## Bi2AsSe2 (C2/m)
r²SCAN results
remark: doubtful: it includes the strain energy of another functional's geometry
formation energy per atom: -0.28 eV per atom

## ordered AlAs0.8Sb0.2 (I-4)
PBEsol+D3 results
remark: doubtful: it includes the strain energy of another functional's geometry
formation energy per atom: -0.37 eV per atom

## HfFeCo4 (F-43m)
PET-OMat-S (machine-learned potential) results
formation energy per atom: -0.19 eV per atom

## nickel monosilicide (NiSi) (Pmmn)
MACE-MPA-0 (machine-learned potential) results
remark: doubtful: it relaxed to a cell whose proportions differ from the given one's by over 8%
formation energy per atom: -0.46 eV per atom
experiment: NiSi (Pnma): formation enthalpy -83.9 kJ/mol (298 K)

## Mg6Ag2Ga (P-3m1)
PBEsol results
formation energy per atom: -0.13 eV per atom

## Cd2Pb3SnS6 (P3m1)
HSE06 results
remark: doubtful: it includes the strain energy of another functional's geometry
formation energy per atom: -0.51 eV per atom

## Sr2Ag2CuO2Se2 (I4/mmm)
HSE06 results
remark: doubtful: it includes the strain energy of another functional's geometry
formation energy per atom: -1.33 eV per atom

## NaCrHfTe4 (Cm)
PBEsol results
formation energy per atom: -0.58 eV per atom